Simulation summary

DFT (PBEsol) predicts that the (001) surface plane of monoclinic Ni$_2$PdSb$_4$ in No. 12 (d$_{slab}$ = 10.6 Å) has an electronic density of states near the Fermi level (within about 0.2 eV) of 0.566 states/eV per atom.
DFT (r2SCAN) gives a sheet of 6R-TaSe2 in R3m (3 layers) an electronic density of states near the Fermi level (within about 0.2 eV) of 0.576 states/eV per atom.
DFT (PBE) gives a neutral lithium interstitial in rhombohedral NiO (nickel monoxide) in No. 166 (28-atom cell, O-rich growth conditions) a defect formation enthalpy ΔH$_f$ of 1.49 eV.
hybrid DFT (HSE06) gives a nanosheet of Y$_3$I$_2$Cl a computed E$_{gap}$ of 0.00 eV.